First-principles data

interstitial H near the HfSiO4/Si(001) interface, 0.1 Å into the amorphous HfSiO4 from interface 2, the lower (001) face of Si against HfSiO4, bonded to 2 Si at charge +1, bonded to 1 Si at charge -1 / HISS (remark: one site in one model; shallow levels aren't counted) / most stable defect charge state with the Fermi energy at the top of the silicon valence band 1 e / stable charge state at the Si CBM -1 e
Si vacancy near the Si3N4/Si(001) interface, site bonded to 2 N + 2 Si, 1.2 Å into Si from interface 1 / HISS (remark: one site in one model; shallow levels aren't counted; the defect moves or rebonds away from this site; includes a wider rearrangement of the stack; its rebonding leaves an atom further out short of a bond) / most stable defect charge state with the Fermi energy at the top of the silicon valence band 0.00 e / stable charge state at the Si CBM -1 e